{"compound": "WMoS2Se2", "space_group": "P2/m, #10", "method": "r2SCAN+D3(BJ)", "hole effective mass (harmonic mean over directions) [m₀]": 0.839}
{"compound": "(110) Mg3ZnAl surface", "space_group": "C2/m, #12", "system": "film thickness 16.7 Å", "method": "r2SCAN", "electron work function [eV]": 3.80}
{"compound": "W3Se5Te", "space_group": "Cm, #8", "method": "rev-vdW-DF2", "formation enthalpy [eV per atom]": -0.46}
{"compound": "Na2Te2O7", "space_group": "Imma, #74", "system": "Mg dopant on a Na site (site 1 of 2), on 1 of 8 sublattice sites", "method": "HSE06", "computed maximum gap around the Fermi energy [eV]": 2.187, "computed HOMO-LUMO energy gap ΔEHL [eV]": 0.000}
{"compound": "ordered AgCl0.5Br0.5", "space_group": "Fmm2, #42", "method": "AM05", "remark": "doubtful: it includes the strain energy of another functional's geometry", "formation enthalpy [eV per atom]": -0.34}
{"compound": "TiTaWAl", "system": "slab cut parallel to the (110) plane, thickness ~12 Å, Ga replacing the outermost Al atoms", "method": "HSE06", "computed electronic band gap [eV]": 0.00}
{"compound": "Sc2RhZn", "space_group": "P4/mmm, #123", "method": "PET-OMat-S (machine-learned potential)", "Hill-averaged shear modulus GH [GPa]": 43.24, "polycrystalline Young's modulus (Hill) [GPa]": 113.0, "elastic stiffness coefficient c11 [GPa]": 147.5, "elastic stiffness coefficient c12 [GPa]": 70.48, "elastic stiffness coefficient c13 [GPa]": 81.36, "elastic stiffness coefficient c33 [GPa]": 120.3}
{"compound": "SrMnCr2O8", "space_group": "P-3, #147", "system": "Mo dopant on a Cr site, on 1 of 6 sublattice sites", "method": "HSE06", "remark": "not the ground state; doubtful: it includes the strain energy of another functional's geometry", "substitution energy E_sub [eV]": -2.01}
{"compound": "(11-20) rubidium calcium trichloride surface", "space_group": "R3c, #161", "system": "film thickness 3.8 Å", "method": "PBEsol+D3", "remark": "doubtful: it includes the strain energy of another functional's geometry", "specific surface energy [J/m2]": 0.43}
{"compound": "In2Sb4Se4Te5", "system": "Ti dopant on a Sb site (site 2 of 4) in a sheet, on 1 of 8 sublattice sites", "method": "r2SCAN", "cell length a [Å]": 4.115, "b [Å]": 11.08, "separation of the outermost nuclei along the surface normal [Å]": 7.269, "average distance from the dopant site to its 6 nearest neighbors [Å]": 2.660, "change in the in-plane area per atom [%]": -1.643}
{"compound": "RbEuAsS3", "space_group": "P21/c", "system": "neutral Rb interstitial, 24-atom cell", "method": "r2SCAN", "net spin magnetization integrated over the cell [μ_B]": 27, "maximum site-projected spin moment [μ_B]": 6.777}
{"compound": "(100) HfZrCoAs surface", "space_group": "P21/m, #11", "system": "film thickness 9.9 Å", "method": "PBEsol+DMFT", "maximum PM-phase persistent d-shell moment [μ_B]": 0.120, "maximum equal-time d-shell moment [μ_B]": 1.444, "effective mass enhancement": 1.080}
{"compound": "In4Ga4Se7Te", "space_group": "Pm, #6", "system": "Zn dopant on an In site (site 1 of 4), on 1 of 8 sublattice sites", "method": "GAM", "remark": "doubtful: it includes the strain energy of another functional's geometry", "substitution energy E_sub [eV]": 0.52}
{"compound": "In5N3P2", "space_group": "R3m, #160", "method": "PBEsol", "density of states within about 0.2 eV of the Fermi energy [states/eV per atom]": 0.074, "Hill-averaged shear modulus GH [GPa]": 36.06, "polycrystalline Young's modulus (Hill) [GPa]": 95.90, "elastic stiffness coefficient c11 [GPa]": 146.1, "elastic stiffness coefficient c12 [GPa]": 65.92, "elastic stiffness coefficient c13 [GPa]": 60.40}
{"compound": "HfNb2VN4", "space_group": "P3m1, #156", "method": "PET-OMat-S (machine-learned potential)", "Hill-averaged shear modulus GH [GPa]": 136.8, "polycrystalline Young's modulus (Hill) [GPa]": 355.1, "elastic stiffness coefficient c11 [GPa]": 499.1, "elastic stiffness coefficient c12 [GPa]": 178.4, "elastic stiffness coefficient c13 [GPa]": 183.7, "elastic stiffness coefficient c33 [GPa]": 555.0}
{"compound": "Mg3BN3", "space_group": "P63/mmc", "system": "Fe substituting for Mg (4-fold site), 1 in 18", "method": "vdW-DF-cx", "net spin magnetization integrated over the cell [μ_B]": 4.06, "maximum site-projected spin moment [μ_B]": 3.384}
{"compound": "ScNbSi", "space_group": "I4/mmm, #139", "system": "neutral Sc-on-Nb antisite defect, supercell of 30 atoms", "method": "r2SCAN+rVV10", "density of states within about 0.4 eV of the Fermi energy [states/eV per atom]": 0.824}
{"compound": "Y2FePt3Si4", "space_group": "C222, #21", "system": "Ga dopant on a Si site (site 1 of 3), on 1 of 12 sublattice sites", "method": "PET-OMat-S (machine-learned potential)", "substitution energy E_sub [eV]": 0.20}
{"compound": "Mg9In2Al", "space_group": "P4/mmm", "method": "LDA", "density of states within about 0.4 eV of the Fermi energy [states/eV per atom]": 0.390}
{"compound": "Mg2CdZn2Se5", "space_group": "I-4m2", "system": "(100) surface, 8.2 Å film", "method": "PBEsol", "ionization potential [eV]": 5.80}
{"compound": "AuAg3", "space_group": "Pnma, #62", "method": "rMS-RPBEl", "density of states within about 0.4 eV of the Fermi energy [states/eV per atom]": 0.252}
{"compound": "La3Cu", "space_group": "Pnma, #62", "system": "Sr dopant on a La site (15-fold site), on 1 of 24 sublattice sites", "method": "BEEF-vdW", "density of states within about 0.4 eV of the Fermi energy [states/eV per atom]": 1.413}
{"compound": "Pd6Pt2ZnCd3", "space_group": "I4mm, #107", "method": "PET-OMat-S (machine-learned potential)", "Hill-averaged shear modulus GH [GPa]": 45.46, "polycrystalline Young's modulus (Hill) [GPa]": 123.0, "ω_max(Γ) of the simulation cell [cm-1]": 190.7, "Poisson's ratio from the Hill-averaged bulk and shear moduli": 0.353, "vL (polycrystal) [km s⁻¹]": 4.058, "transverse sound velocity vt of the polycrystalline aggregate [km s⁻¹]": 1.933}
{"compound": "InGaS2Se", "space_group": "Cm", "method": "r2SCAN+SOC", "remark": "doubtful: it includes the strain energy of another functional's geometry", "formation enthalpy [eV per atom]": -0.74}
{"compound": "(001) LaNi4In6 surface", "space_group": "I-42m, #121", "system": "film thickness 9.5 Å", "method": "HSE06", "density of states within about 0.2 eV of the Fermi energy [states/eV per atom]": 0.552}
{"compound": "Sr2CaGa2P4", "space_group": "P1, #1", "method": "TPSSh", "computed electronic band gap [eV]": 1.63}
{"compound": "MnAg3S4", "space_group": "I-42m, #121", "method": "PBEsol", "net spin moment [μB per atom]": 0.25}
{"compound": "barium nickel trioxide", "space_group": "P63mc, #186", "system": "Na dopant on a Ni site, on 1 of 6 sublattice sites", "method": "HSE06", "computed maximum gap around the Fermi energy [eV]": 1.723, "computed HOMO-LUMO energy gap ΔEHL [eV]": 0.270, "net spin magnetization integrated over the cell [μ_B]": 3, "maximum site-projected spin moment [μ_B]": 0.420}
{"compound": "Ru2Co3Ni", "space_group": "P3m1, #156", "method": "r2SCAN", "density of states within about 0.2 eV of the Fermi energy [states/eV per atom]": 0.819, "spin polarization around the Fermi energy [%]": -25.12, "maximum site-projected spin moment [μ_B]": 1.914}
{"compound": "Cd3ZnSe2Te2", "space_group": "Amm2, #38", "method": "HISS", "computed maximum gap around the Fermi energy [eV]": 1.628, "computed HOMO-LUMO energy gap ΔEHL [eV]": 1.628}
{"compound": "LaRu2SiAs", "space_group": "I4mm, #107", "system": "neutral missing Ru atom, 25-site supercell, all Δμ = 0 relative to the elemental phases", "method": "PET-OMAD-S (machine-learned potential)", "formation energy [eV]": 1.53}
{"compound": "(0001) Pt2AuAg3 surface", "space_group": "P-3m1, #164", "system": "film thickness 7.1 Å", "method": "PBEsol", "remark": "doubtful", "electron work function [eV]": 5.04}